Simulation summary

When the HF2⁻-induced splitting of the Si–N bond of the water-solvated silicon nitride cluster Si(NHSiH3)2F-NHSiH3 (3 further explicit waters, etchant at 1 mol/L, associative path) is calculated with PBE0-D3(BJ)/SMD//B3LYP-D4 (remark: this method missed its lab check; the change with temperature is unreliable; ωB97M-V's Si-N barriers are far below those from measured etch rates), the lg(k/s⁻¹) per bond from Eyring theory at 80 °C and c(etchant) = 1 mol/L is 4.7.
We ran LC-ωPBE-D3(BJ)/SMD//B3LYP-D4 on the breaking of the Si-N bond by F⁻(aq) in silicon nitride modeled as the cluster Si(NH2)2F-NH2 (3 further explicit waters, etchant at 1 mol/L, associative path) (remark: this method missed its lab check; the change with temperature is unreliable; ωB97M-V's Si-N barriers are far below those from measured etch rates) and found that its lg(k/s⁻¹) per bond from Eyring theory at 80 °C and c(etchant) = 1 mol/L is -1.0.
We ran LC-ωPBE-D3(BJ)/SMD//B3LYP-D4 on the aqueous cleavage of the Si-N bond of SiF3-NHSiH3 (a cluster model of silicon nitride) by NH3 (3 further explicit waters, etchant at 1 mol/L, associative path) (remark: this method missed its lab check; the change with temperature is unreliable; ωB97M-V's Si-N barriers are far below those from measured etch rates) and found that its lg(k/s⁻¹) per bond from Eyring theory at 80 °C and c(etchant) = 1 mol/L is 4.5.
We ran PBE0-D3(BJ)/SMD//B3LYP-D4 on the aqueous cleavage of the Ge-Ge bond of Ge(GeH3)(OH)2-GeH3 (a cluster model of germanium) by HF with acetic acid (3 further explicit waters, etchant at 1 mol/L, its parts already together, associative path) (remark: this method missed its lab check; the change with temperature is unreliable; ωB97M-V's barriers for Ge and SiGe are far above those from measured etch rates) and found that its log10 of the per-bond transition state theory rate in s⁻¹ at 80 °C with 1 M preformed etchant complex is -7.7.